Simulation summary

ZnGa2GeP4 [I-42m, No. 121] by HSE06 -> net magnetic moment 0.00 μB/atom
Ni2FeTl [P4/nmm] by r2SCAN (remark: the magnetic order is undecided) -> net magnetic moment 0.97 μB/atom
Sc4AsS4 [I4/m, No. 87] by r2SCAN+rVV10 -> net magnetic moment 0.00 μB/atom
ZnBeS2 [Cm, No. 8] by r2SCAN -> net magnetic moment 0.00 μB/atom
LiCu2SbS4 [I-42m, No. 121] by HSE06+D3 -> net magnetic moment 0.00 μB/atom
NdCuSi [P63/mmc, No. 194] by r2SCAN (remark: 4f moments left out) -> net magnetic moment 0.00 μB/atom
Ta6In3C4 [P-3m1, No. 164] by r2SCAN -> net magnetic moment 0.00 μB/atom
Li3Zn2In3Se4S4 [P21/m, No. 11] by r2SCAN+rVV10 -> net magnetic moment 0.00 μB/atom
AlB2-type magnesium diboride by r2SCAN -> net magnetic moment 0.00 μB/atom
K2Mo3Se4 [Pm-3m, No. 221] by r2SCAN -> net magnetic moment 0.00 μB/atom
Zr2ZnN [P63/mmc, No. 194] by r2SCAN -> net magnetic moment 0.00 μB/atom
NiPS [P213, No. 198] by r2SCAN (remark: the magnetic order is undecided) -> net magnetic moment 0.19 μB/atom
silver antimonate (AgSbO3) [Pnn2, No. 34] by r2SCAN -> net magnetic moment 0.00 μB/atom
ZnBe3Se4 [I-42m, No. 121] by r2SCAN -> net magnetic moment 0.00 μB/atom
Ca3In4Ga2As6 [C2/m] by r2SCAN -> net magnetic moment 0.00 μB/atom
Be2GeSiP4 [I-4] by r2SCAN+rVV10 -> net magnetic moment 0.00 μB/atom
RaPbS2 [P21/c] by r2SCAN -> net magnetic moment 0.00 μB/atom
WMoSe2S2 [P3m1] by r2SCAN+rVV10 -> net magnetic moment 0.00 μB/atom
Sr3B2N4 [Pm-3m] by r2SCAN -> net magnetic moment 0.00 μB/atom
Ti16N19 [Fmmm, No. 69] by r2SCAN -> net magnetic moment 0.00 μB/atom
Ra4Bi3 [I-43d, No. 220] by r2SCAN+rVV10 -> net magnetic moment 0.00 μB/atom
TaV4C5 [I4/m, No. 87] by r2SCAN -> net magnetic moment 0.00 μB/atom
LuPtAs [P-6m2, No. 187] by r2SCAN -> net magnetic moment 0.00 μB/atom
Zn11I2O18 [P-3, No. 147] by r2SCAN -> net magnetic moment 0.00 μB/atom
CsB3H [I4/mmm, No. 139] by r2SCAN+rVV10 -> net magnetic moment 0.00 μB/atom
Li2PbO2 [P-1, No. 2] by HSEsol -> net magnetic moment 0.00 μB/atom
H4Si3O4 [I-42d, No. 122] by r2SCAN+D4 -> net magnetic moment 0.00 μB/atom
Y2HgTe4 [Fd-3m] by r2SCAN+rVV10 -> net magnetic moment 0.00 μB/atom
SiAsSe [C2, No. 5] by r2SCAN+rVV10 -> net magnetic moment 0.00 μB/atom
Li10BaLa4Al4SiO20 [Cm, No. 8] by HSE06 -> net magnetic moment 0.00 μB/atom
MgPd2Al [I4/mmm, No. 139] by r2SCAN -> net magnetic moment 0.00 μB/atom
Ti12Mo4N15 [P4/mmm, No. 123] by r2SCAN -> net magnetic moment 0.00 μB/atom